Calculated properties

- SrCaZn2Si2 (space group P-3m1): MACE-MPA-0 (machine-learned potential) volume 23 Å³/atom
- Ti2Cu2InGa (space group P-6m2): PET-OMAD-S (machine-learned potential) volume 15 Å³/atom
- Ti5Ga (space group Cmmm), +3% [001] uniaxial strain: SevenNet-0 (machine-learned potential) (remark: doubtful: it relaxed to a cell whose proportions differ from the given one's by over 8%) lowest optical phonon at the zone centre (negative if imaginary) 76.91 cm⁻¹
- FeN4 (space group P-1), -2% biaxial strain in the (001) plane: LDA magnetic moment 0.0 μB/atom